DFT results

According to PBE, omega-phase titanium (0001) (10.3 Å film) has a density of states within about 0.2 eV of the Fermi level of 1.317 states/eV per atom.